DFT results

strontium pernitride (SrN2) (space group I4/mmm, No. 139)
functional: DFT (LDA)
formation energy per atom: -1.10 eV/atom

diplatinum silicide (Pt2Si) (space group P-62m, No. 189), biaxial ε∥ = -3%, (0001) plane
functional: r2SCAN+SOC
DOS near EF (about ±0.2 eV): 0.197 states/eV per atom
strain energy Es: 19.66 meV/atom
mean in-plane normal stress in the tension-positive convention: -7.457 GPa